Computed values

crystal	system	theory	remark	result
low-density a-InGaZnO4 model with ρ = 4.75 g·cm⁻³	Ga atom (bonded to 5 O; to 4 O without the defect; 3.59 Å from the defect) at interstitial H (charge -1; as H on metal; nearest metals In at 1.9 Å, In at 1.9 Å, Ga at 3.2 Å, Ga at 3.2 Å and Zn at 3.3 Å)	r²SCAN	such values missed their lab check; a learned potential made the glass; usually not the lowest form at this charge; includes a lasting rearrangement of the glass	⁷¹Ga quadrupolar coupling constant C_Q 11.3 MHz; EFG asymmetry parameter η 0.76
amorphous Ga2O3	Ga atom (bonded to 4 O at 1.85 to 1.89 Å) (the higher in coupling of 2 such), defect-free, quenched sample 1	r²SCAN	such values missed their lab check; a learned potential made the glass; the sign means little, as η is near 1	⁷¹Ga quadrupolar coupling constant C_Q 10.6 MHz; EFG asymmetry parameter η 0.90
amorphous indium gallium oxide with an atomic In:Ga ratio of 1:1	Ga atom (bonded to 4 O; 3.75 Å from the defect) at interstitial H (charge -1; as a hydroxyl; nearest metals In at 2.4 Å, Ga at 2.5 Å, In at 2.5 Å, In at 2.7 Å and Ga at 3.0 Å)	HSE06 on r2SCAN geometries	such values missed their lab check; a learned potential made the glass; metals trap two of the electrons, and in HSE06 such forms are almost never as stable as charge +1; includes a lasting rearrangement of the glass	⁷¹Ga quadrupolar coupling constant C_Q -23.2 MHz